Computed values

Cs2KRbMg2Cd2Sb4 (space group Fmm2) by MACE-MPA-0 (machine-learned potential) => arithmetic mean of the Voigt and Reuss shear moduli 11.06 GPa, isotropic Young's modulus in the Voigt–Reuss–Hill (VRH) scheme 27.75 GPa, highest Γ-point phonon frequency of the simulation cell 197.2 cm⁻¹, mixing enthalpy with respect to Pmm2 CsRbMgCdSb2 and Pmm2 CsKMgCdSb2 -0.368 meV/atom, Poisson's ratio ν_H in the Hill approximation 0.255, longitudinal acoustic velocity (polycrystalline average) 2.769 km s⁻¹
Rb2PdBr3I (space group Amm2) by PET-MAD-S 1.6+D3(BJ) (machine-learned potential) => arithmetic mean of the Voigt and Reuss shear moduli 7.95 GPa, isotropic Young's modulus in the Voigt–Reuss–Hill (VRH) scheme 19.59 GPa, highest Γ-point phonon frequency of the simulation cell 243.2 cm⁻¹, Poisson's ratio ν_H in the Hill approximation 0.233, longitudinal acoustic velocity (polycrystalline average) 2.367 km s⁻¹, polycrystalline transverse sound velocity 1.397 km s⁻¹
NbWO4 (space group I4_1md) by PET-OMat-S (machine-learned potential) (remark: doubtful: it relaxed to a cell whose proportions differ from the given one's by over 8%) => arithmetic mean of the Voigt and Reuss shear moduli 69.32 GPa, isotropic Young's modulus in the Voigt–Reuss–Hill (VRH) scheme 185.1 GPa, C11 394.3 GPa, C12 19.57 GPa, C13 146.2 GPa, C33 274.4 GPa
Ni2AuAgSn4 (space group C2/m) by PET-OMat-S (machine-learned potential) => arithmetic mean of the Voigt and Reuss shear moduli 32.34 GPa, isotropic Young's modulus in the Voigt–Reuss–Hill (VRH) scheme 85.69 GPa, Poisson's ratio ν_H in the Hill approximation 0.325, longitudinal acoustic velocity (polycrystalline average) 3.683 km s⁻¹, polycrystalline transverse sound velocity 1.876 km s⁻¹, elastic-constant Debye temperature T_D 229.6 K
Ag3PtAu4Al8 (space group P1) by PET-OMat-S (machine-learned potential) => arithmetic mean of the Voigt and Reuss shear moduli 26.90 GPa, isotropic Young's modulus in the Voigt–Reuss–Hill (VRH) scheme 73.82 GPa, highest Γ-point phonon frequency of the simulation cell 328.6 cm⁻¹, Poisson's ratio ν_H in the Hill approximation 0.372, longitudinal acoustic velocity (polycrystalline average) 3.803 km s⁻¹, polycrystalline transverse sound velocity 1.717 km s⁻¹
Ce2Mn3FeGe4 (space group C222) by PET-OMat-S (machine-learned potential) => arithmetic mean of the Voigt and Reuss shear moduli 48.69 GPa, isotropic Young's modulus in the Voigt–Reuss–Hill (VRH) scheme 125.6 GPa, highest Γ-point phonon frequency of the simulation cell 281.4 cm⁻¹, Poisson's ratio ν_H in the Hill approximation 0.290, longitudinal acoustic velocity (polycrystalline average) 4.642 km s⁻¹, polycrystalline transverse sound velocity 2.525 km s⁻¹
Sr3PdAl3Ge2 (space group P-62m) by MACE-MPA-0 (machine-learned potential) => arithmetic mean of the Voigt and Reuss shear moduli 26.30 GPa, isotropic Young's modulus in the Voigt–Reuss–Hill (VRH) scheme 66.95 GPa, C11 64.66 GPa, C12 35.18 GPa, C13 35.02 GPa, C33 115.3 GPa
Mg6InBi5 (space group P-1) by PET-MAD-S 1.6 (machine-learned potential) => arithmetic mean of the Voigt and Reuss shear moduli 12.80 GPa, isotropic Young's modulus in the Voigt–Reuss–Hill (VRH) scheme 34.63 GPa, Poisson's ratio ν_H in the Hill approximation 0.352, longitudinal acoustic velocity (polycrystalline average) 2.927 km s⁻¹, polycrystalline transverse sound velocity 1.398 km s⁻¹, elastic-constant Debye temperature T_D 154.9 K
Rh3CuZn2 (space group Cmmm) by PET-OMat-S (machine-learned potential) => arithmetic mean of the Voigt and Reuss shear moduli 61.91 GPa, isotropic Young's modulus in the Voigt–Reuss–Hill (VRH) scheme 165.8 GPa, Poisson's ratio ν_H in the Hill approximation 0.339, longitudinal acoustic velocity (polycrystalline average) 4.983 km s⁻¹, polycrystalline transverse sound velocity 2.457 km s⁻¹, elastic-constant Debye temperature T_D 344.3 K
Ga3AlSe4 (space group P3m1) by rVV10 => arithmetic mean of the Voigt and Reuss shear moduli 17.42 GPa, isotropic Young's modulus in the Voigt–Reuss–Hill (VRH) scheme 44.09 GPa, C11 87.21 GPa, C12 24.32 GPa
ZrTiZn4Al10 (space group P-1) by PET-OMAD-S (machine-learned potential) (remark: doubtful) => arithmetic mean of the Voigt and Reuss shear moduli 34.59 GPa, isotropic Young's modulus in the Voigt–Reuss–Hill (VRH) scheme 90.44 GPa, highest Γ-point phonon frequency of the simulation cell 358.5 cm⁻¹, mixing enthalpy with respect to C2/m TiZn2Al5 and C2/m ZrZn2Al5 5.822 meV/atom, Poisson's ratio ν_H in the Hill approximation 0.307, longitudinal acoustic velocity (polycrystalline average) 5.354 km s⁻¹
ZnGa2S2Te2 (space group P1) by PET-OMat-S (machine-learned potential) => arithmetic mean of the Voigt and Reuss shear moduli 23.03 GPa, isotropic Young's modulus in the Voigt–Reuss–Hill (VRH) scheme 56.77 GPa, Poisson's ratio ν_H in the Hill approximation 0.233, longitudinal acoustic velocity (polycrystalline average) 3.758 km s⁻¹, polycrystalline transverse sound velocity 2.218 km s⁻¹, elastic-constant Debye temperature T_D 245.2 K
Mg2CdZnSe4 (space group P3m1) by PET-OMAD-S (machine-learned potential) => arithmetic mean of the Voigt and Reuss shear moduli 14.66 GPa, isotropic Young's modulus in the Voigt–Reuss–Hill (VRH) scheme 40.04 GPa, C11 69.41 GPa, C12 41.98 GPa, C13 34.43 GPa, C33 86.26 GPa
Ga6As5N (space group P31m) by GGA-PBEsol => arithmetic mean of the Voigt and Reuss shear moduli 46.07 GPa, isotropic Young's modulus in the Voigt–Reuss–Hill (VRH) scheme 115.9 GPa, highest Γ-point phonon frequency of the simulation cell 530.4 cm⁻¹, mixing enthalpy with respect to P63mc GaN and P63mc GaAs 78.64 meV/atom, Poisson's ratio ν_H in the Hill approximation 0.258, calculated Vickers hardness (empirical relation) 6.957 GPa
SrLaAgTe3 (space group P21/m) by PET-OMat-S+D3(BJ) (machine-learned potential) => arithmetic mean of the Voigt and Reuss shear moduli 19.06 GPa, isotropic Young's modulus in the Voigt–Reuss–Hill (VRH) scheme 48.77 GPa, highest Γ-point phonon frequency of the simulation cell 147.1 cm⁻¹, Poisson's ratio ν_H in the Hill approximation 0.279, longitudinal acoustic velocity (polycrystalline average) 3.180 km s⁻¹, polycrystalline transverse sound velocity 1.760 km s⁻¹
Pt3Ni4 (space group R-3m) by MEAM (force field) => arithmetic mean of the Voigt and Reuss shear moduli 74.11 GPa, isotropic Young's modulus in the Voigt–Reuss–Hill (VRH) scheme 200.4 GPa, C11 360.8 GPa, C12 181.2 GPa, C13 167.7 GPa, C33 295.2 GPa
AuAg2In (space group I4/mmm) by PET-OMat-S (machine-learned potential) => arithmetic mean of the Voigt and Reuss shear moduli 19.89 GPa, isotropic Young's modulus in the Voigt–Reuss–Hill (VRH) scheme 55.40 GPa, C11 100.1 GPa, C12 89.28 GPa, C13 70.38 GPa, C33 111.2 GPa
WPd2Ag (space group P4/mmm) by MACE-MPA-0 (machine-learned potential) => arithmetic mean of the Voigt and Reuss shear moduli 62.50 GPa, isotropic Young's modulus in the Voigt–Reuss–Hill (VRH) scheme 165.8 GPa, C11 286.1 GPa, C12 100.8 GPa, C13 115.0 GPa, C33 208.4 GPa
MoAlSb (space group I4mm) by SevenNet-0 (machine-learned potential) => arithmetic mean of the Voigt and Reuss shear moduli 18.32 GPa, isotropic Young's modulus in the Voigt–Reuss–Hill (VRH) scheme 52.32 GPa, C11 162.9 GPa, C12 118.8 GPa, C13 90.99 GPa, C33 162.4 GPa
Ba2STe (space group Pmmn) by GGA-PBEsol => arithmetic mean of the Voigt and Reuss shear moduli 21.14 GPa, isotropic Young's modulus in the Voigt–Reuss–Hill (VRH) scheme 53.44 GPa, Poisson's ratio ν_H in the Hill approximation 0.264, longitudinal acoustic velocity (polycrystalline average) 3.662 km s⁻¹, polycrystalline transverse sound velocity 2.074 km s⁻¹, elastic-constant Debye temperature T_D 206.7 K
Pt4NiPd5Cu2 (space group I4/mmm) by MACE-MPA-0 (machine-learned potential) => arithmetic mean of the Voigt and Reuss shear moduli 64.69 GPa, isotropic Young's modulus in the Voigt–Reuss–Hill (VRH) scheme 174.1 GPa, highest Γ-point phonon frequency of the simulation cell 209.9 cm⁻¹, mixing enthalpy with respect to P4/mmm Pt2Pd3Cu and P4/mmm Pt2Ni3Cu -9.458 meV/atom, Poisson's ratio ν_H in the Hill approximation 0.345, longitudinal acoustic velocity (polycrystalline average) 4.388 km s⁻¹
SiTeS (space group C2) by PET-OMat-S+D3(BJ) (machine-learned potential) => arithmetic mean of the Voigt and Reuss shear moduli 8.77 GPa, isotropic Young's modulus in the Voigt–Reuss–Hill (VRH) scheme 21.80 GPa, Poisson's ratio ν_H in the Hill approximation 0.243
Sr3Cd2P4 (space group C2/m) by PET-OMat-S+D3(BJ) (machine-learned potential) => arithmetic mean of the Voigt and Reuss shear moduli 35.03 GPa, isotropic Young's modulus in the Voigt–Reuss–Hill (VRH) scheme 86.25 GPa, Poisson's ratio ν_H in the Hill approximation 0.231, longitudinal acoustic velocity (polycrystalline average) 4.619 km s⁻¹, polycrystalline transverse sound velocity 2.732 km s⁻¹, elastic-constant Debye temperature T_D 312.2 K
Cs2Ca2H2ClF3 (space group Fmmm) by PET-MAD-S 1.6 (machine-learned potential) => arithmetic mean of the Voigt and Reuss shear moduli 24.47 GPa, isotropic Young's modulus in the Voigt–Reuss–Hill (VRH) scheme 59.89 GPa, highest Γ-point phonon frequency of the simulation cell 991.0 cm⁻¹, Poisson's ratio ν_H in the Hill approximation 0.224, longitudinal acoustic velocity (polycrystalline average) 4.467 km s⁻¹, polycrystalline transverse sound velocity 2.666 km s⁻¹
Ir4CoRu4 (space group Imm2) by PET-OMat-S (machine-learned potential) => arithmetic mean of the Voigt and Reuss shear moduli 201.2 GPa, isotropic Young's modulus in the Voigt–Reuss–Hill (VRH) scheme 493.1 GPa, highest Γ-point phonon frequency of the simulation cell 222.4 cm⁻¹, mixing enthalpy with respect to I4/mmm Ir4Co5 and I4/mmm Ir4Ru5 18.45 meV/atom, Poisson's ratio ν_H in the Hill approximation 0.226, longitudinal acoustic velocity (polycrystalline average) 5.864 km s⁻¹
MgZn3SeTe3 (space group Pmm2) by GGA-PBEsol => arithmetic mean of the Voigt and Reuss shear moduli 20.73 GPa, isotropic Young's modulus in the Voigt–Reuss–Hill (VRH) scheme 54.54 GPa, Poisson's ratio ν_H in the Hill approximation 0.316, longitudinal acoustic velocity (polycrystalline average) 3.876 km s⁻¹, polycrystalline transverse sound velocity 2.011 km s⁻¹, elastic-constant Debye temperature T_D 221.7 K
MgTa2S4 (space group Pnnm) by GGA-PBEsol => arithmetic mean of the Voigt and Reuss shear moduli 61.79 GPa, isotropic Young's modulus in the Voigt–Reuss–Hill (VRH) scheme 153.0 GPa, Poisson's ratio ν_H in the Hill approximation 0.238, longitudinal acoustic velocity (polycrystalline average) 5.079 km s⁻¹, polycrystalline transverse sound velocity 2.979 km s⁻¹, elastic-constant Debye temperature T_D 378.5 K
RhCo3Pt (space group R3m) by MACE-MPA-0 (machine-learned potential) => arithmetic mean of the Voigt and Reuss shear moduli 95.46 GPa, isotropic Young's modulus in the Voigt–Reuss–Hill (VRH) scheme 248.9 GPa, C11 395.8 GPa, C12 153.6 GPa, C13 118.3 GPa, C33 342.3 GPa
Pt7Ni4 (space group P-1) by r²SCAN (remark: doubtful) => arithmetic mean of the Voigt and Reuss shear moduli 84.96 GPa, isotropic Young's modulus in the Voigt–Reuss–Hill (VRH) scheme 226.7 GPa, Poisson's ratio ν_H in the Hill approximation 0.334, longitudinal acoustic velocity (polycrystalline average) 4.432 km s⁻¹, polycrystalline transverse sound velocity 2.212 km s⁻¹, elastic-constant Debye temperature T_D 307.2 K
K2HfH6 (space group P-62m) by PET-OMAD-S (machine-learned potential) => arithmetic mean of the Voigt and Reuss shear moduli 26.70 GPa, isotropic Young's modulus in the Voigt–Reuss–Hill (VRH) scheme 63.97 GPa, C11 68.03 GPa, C12 14.61 GPa, C13 12.60 GPa, C33 107.7 GPa
SrAgSbSe3 (space group P2_1/m) by GGA-PBEsol => arithmetic mean of the Voigt and Reuss shear moduli 21.38 GPa, isotropic Young's modulus in the Voigt–Reuss–Hill (VRH) scheme 54.96 GPa, highest Γ-point phonon frequency of the simulation cell 171.9 cm⁻¹, Poisson's ratio ν_H in the Hill approximation 0.285, longitudinal acoustic velocity (polycrystalline average) 3.450 km s⁻¹, polycrystalline transverse sound velocity 1.891 km s⁻¹
Rb2KRhCl6 (space group P-3m1) by GGA-PBEsol => arithmetic mean of the Voigt and Reuss shear moduli 6.36 GPa, isotropic Young's modulus in the Voigt–Reuss–Hill (VRH) scheme 15.54 GPa, C11 20.24 GPa, C12 5.63 GPa, C13 2.49 GPa